Compound  System  Method  Remark  Result
surface-hydroxylated m-ZrO2(-111) (4.5 OH_br/nm²)  N atom (in C16H41HfN4; bonded to 2 C and Hf; N-C 1.45 to 1.46 Å, N-Hf 2.06 Å; one of 2 alike) of reacted Hf(NEt2)4 (turned into C16H41HfN4 (with H from the slab, on O)), 0.56 nm⁻² coverage  HSE06 ΔSCF on r2SCAN+rVV10 geometries  its lab check passed, but had no case like this; other products may be lower  N 1s binding energy (referenced to the vacuum level of the adsorbate-free surface, calibrated to one measured line) 401.91 eV
GaN(0001) with 75% NH2 and 25% NH3 on the top-layer Ga sites  surface N atom (bonded to 3 H and Ga; donating 2 H bonds to N, donating an H bond to O; 0.1 Å below the adsorbate-free surface's top heavy atom) beside reacted acetic acid (split into C2H3O2 (with no bond to the surface) and H (on N)), 0.95 nm⁻² coverage  HSE06 ΔSCF on r2SCAN+rVV10 geometries  its lab check passed, but had no case like this; the slab has an unscreened polarization field; the slab's own field lowers the top's lines by roughly 0.2 eV against the substrate's; other products may be lower  N 1s binding energy (referenced to the vacuum level of the adsorbate-free surface, calibrated to one measured line) 403.47 eV; N 1s chemical shift referenced to the substrate's own N 1s line 2.42 eV
clean (001)-oriented monoclinic HfO2 surface  N atom (bonded to 2 C and Si, and to Hf of the surface) of intact adsorbed SiMe2(NMe2)2, 0.95 nm⁻² coverage  HSE06 ΔSCF on r2SCAN+rVV10 geometries  its lab check passed, but had no case like this; the surface is metastable, as it has a lower form; a bond of the surface opens  N 1s binding energy (referenced to the vacuum level of the adsorbate-free surface, calibrated to one measured line) 405.10 eV
amorphous SiO2 surface at a coverage of 4.1 F atoms per nm²  N atom (bonded to 2 C and Hf, and to Si of the surface) of intact adsorbed Hf(NEt2)4, 0.69 nm⁻² coverage  r2SCAN ΔSCF on r2SCAN+rVV10 geometries  its lab check passed, but had no case like this; one small patch, and a learned potential made the glass; the surface is metastable, as it has a lower form  N 1s binding energy (referenced to the vacuum level of the adsorbate-free surface, calibrated to one measured line) 404.72 eV
β-Si3N4(0001) with 6.0 OH and 6.0 NH per nm²  N atom (in C16H40N4Ta, which has no bond to the surface; bonded to H, 2 C and Ta; donating an H bond to O) of reacted Ta(NtBu)(NEt2)3 (turned into C16H40N4Ta (with H from the slab, with no bond to the surface)), coverage 0.67 per nm²  PBEsol ΔSCF on r2SCAN+rVV10 geometries  its lab check passed, but had no case like this; the surface is metastable, as it has a lower form; other products may be lower  N 1s binding energy (referenced to the vacuum level of the adsorbate-free surface, calibrated to one measured line) 405.31 eV; N 1s chemical shift referenced to the substrate's own N 1s line 2.39 eV
bare hexagonal La2O3(0001) surface  N atom (bonded to 2 C and Hf, and to La of the surface; one of 3 alike) of intact adsorbed Hf(NMe2)4, 0.83 nm⁻² coverage  HSE06 ΔSCF on r2SCAN+rVV10 geometries  its lab check passed, but had no case like this; a little less sure, as it converged slowly  N 1s binding energy (referenced to the vacuum level of the adsorbate-free surface, calibrated to one measured line) 402.48 eV
hydroxyl-terminated wurtzite ZnO(0001) with bridging OH at a surface density of 5.6 nm⁻²  N atom (in C7H19N2Sn; bonded to 2 C and Sn, and to Zn of the surface; one of 2 alike) of the adsorbed product of the step O-H* + Sn(iPr)(NMe2)3 → O-Sn(iPr)(NMe2)2* + HNMe2, 0.92 nm⁻² coverage  HSE06 ΔSCF on r2SCAN+rVV10 geometries  its lab check passed, but had no case like this; the slab has an unscreened polarization field; the slab's own field lowers the top's lines by roughly 0.2 eV against the substrate's; the product may have lower forms  N 1s binding energy (referenced to the vacuum level of the adsorbate-free surface, calibrated to one measured line) 401.45 eV
clean W(110) surface  N atom (in C12H30MoN4; bonded to 2 C and Mo) of reacted Mo(NtBu)2(NMe2)2 (split into C10H24MoN3 (on W) and C2H6N (on W)), 0.67 nm⁻² coverage  PBEsol ΔSCF on r2SCAN+rVV10 geometries  its lab check passed, but had no case like this; other products may be lower  BE(N 1s) relative to the Fermi edge with single-line experimental calibration 397.99 eV
structurally distorted (100)-oriented cubic TaN with a bare surface  surface N atom (bonded to 4 Ta, and to Ta of the adsorbate; 0.4 Å above the adsorbate-free surface's top heavy atom) beside intact adsorbed Ta(NMe2)5, 0.65 nm⁻² coverage  r2SCAN ΔSCF on r2SCAN+rVV10 geometries  its lab check passed, but had no case like this; the thin slab distorts; the surface is metastable, as it has a lower form; partly dissociated, with a bond stretched by over 18%; the slab is probably too thin, so it may be 0.4 eV off  BE(N 1s) relative to the Fermi edge with single-line experimental calibration 397.83 eV; N 1s chemical shift referenced to the substrate's own N 1s line -0.60 eV; initial-state contribution to the N 1s core-level shift relative to the substrate peak -0.66 eV; final-state relaxation term in BE(N 1s) − BE(substrate N 1s) 0.06 eV
(2×2)-O_hcp/Ru(0001) at θ_O = 0.25  N atom (bonded to H and 2 C, and to Ru of the surface) of intact adsorbed HNEtMe, 0.99 nm⁻² coverage  RPBE ΔSCF on r2SCAN+rVV10 geometries  its lab check passed, but had no case like this  BE(N 1s) relative to the Fermi edge with single-line experimental calibration 399.65 eV
Ge(100)-p(2×2) (clean, buckled dimers)  N atom (in C6H18HfN3; bonded to 2 C, and to Ge of the surface) of the adsorbed product of the step Hf(NMe2)3* → Hf(NMe2)2* + NMe2* (earlier: Hf(NMe2)4 dissociates at its bond to NMe2), 0.78 nm⁻² coverage  PBEsol ΔSCF on r2SCAN+rVV10 geometries  its lab check passed, but had no case like this; the product may have lower forms  N 1s binding energy (referenced to the vacuum level of the adsorbate-free surface, calibrated to one measured line) 403.21 eV
AlN(0001), with three F for every four top Al atoms  N atom (bonded to 3 H, and to Al of the surface; donating 3 H bonds to F) of intact adsorbed NH3, coverage 1.00 per nm²  r2SCAN ΔSCF on r2SCAN+rVV10 geometries  its lab check passed, but had no case like this; the slab has an unscreened polarization field; the slab's own field lowers the top's lines by roughly 0.55 eV against the substrate's; a bond of the surface opens  N 1s binding energy (referenced to the vacuum level of the adsorbate-free surface, calibrated to one measured line) 406.46 eV; N 1s chemical shift referenced to the substrate's own N 1s line 3.13 eV; initial-state contribution to the N 1s core-level shift relative to the substrate peak 1.37 eV
SiO2 on the polar faces of 4H-SiC  added N atom (bonded to 2 H at 1.01 Å and 1 C at 1.47 Å; 0.7 Å into the amorphous SiO2 from the interface at the C face (000-1) of 4H-SiC) at a C dangling bond (backed by three Si) with added NH2 (charge 0; 0.6 Å into the amorphous SiO2 from the interface at the C face (000-1) of 4H-SiC) in a stack  r2SCAN ΔSCF on HSE06 geometries  atoms' shifts narrowly missed their lab check; one small model of the interface  N 1s core-electron binding energy (CEBE) from the 4H-SiC VBM, with one-line calibration to experiment 397.00 eV
bare CoSi2(111) slab whose topmost trilayer is Si–Co–Si  N atom (bonded to H, N and C) of intact adsorbed benzotriazole, 0.91 nm⁻² coverage  r2SCAN ΔSCF on r2SCAN+rVV10 geometries  its lab check passed, but had no case like this  BE(N 1s) relative to the Fermi edge with single-line experimental calibration 401.20 eV
Si(100)-p(2×2) (clean, buckled dimers)  N atom (in C2H6N; bonded to 2 C, and to Si of the surface) of the adsorbed product of the step Ti(NMe2)4 → Ti(NMe2)3* + NMe2*, 0.85 nm⁻² coverage  HSE06 ΔSCF on r2SCAN+rVV10 geometries  its lab check passed, but had no case like this; the product may have lower forms  N 1s binding energy (referenced to the vacuum level of the adsorbate-free surface, calibrated to one measured line) 403.31 eV
Al2O3 (amorphous, 7.2 surface OH per nm²)  N atom (in C12H33N4Zr; bonded to 2 C and Zr; one of 3 alike) of reacted Zr(NEtMe)4 (turned into C12H33N4Zr (with H from the slab, on O)), 0.45 nm⁻² coverage  HSE06 ΔSCF on r2SCAN+rVV10 geometries  its lab check passed, but had no case like this; one small patch, and a learned potential made the glass; the surface is metastable, as it has a lower form; other products may be lower  N 1s binding energy (referenced to the vacuum level of the adsorbate-free surface, calibrated to one measured line) 402.90 eV
clean Ir(111) surface  N atom (bonded to 2 H and C, and to Ir of the surface) of intact adsorbed tBuNH2, 0.98 nm⁻² coverage  r2SCAN ΔSCF on r2SCAN+rVV10 geometries  its lab check passed, but had no case like this  BE(N 1s) relative to the Fermi edge with single-line experimental calibration 399.52 eV
TiN(100) (clean surface)  surface N atom (bonded to 5 Ti, and to Si of the adsorbate; 0.2 Å above the adsorbate-free surface's top heavy atom) beside reacted SiH3Cl (split into SiH3 (on N and Ti) and Cl (on Ti)), 0.86 nm⁻² coverage  RPBE ΔSCF on r2SCAN+rVV10 geometries  its lab check passed, but had no case like this; other products may be lower  BE(N 1s) relative to the Fermi edge with single-line experimental calibration 397.58 eV; N 1s chemical shift referenced to the substrate's own N 1s line 0.36 eV
dimer-reconstructed Si0.5Ge0.5(100) bearing OH on Si and H on Ge in all dimers, in an alternating left-right pattern along the row  N atom (in C8H25HfN4; bonded to 2 C and Hf; one of 3 alike) of reacted Hf(NMe2)4 (turned into C8H25HfN4 (with H from the slab, on O)), 0.82 nm⁻² coverage  HSE06 ΔSCF on r2SCAN+rVV10 geometries  its lab check passed, but had no case like this; one random arrangement of the alloy; other products may be lower  N 1s binding energy (referenced to the vacuum level of the adsorbate-free surface, calibrated to one measured line) 402.13 eV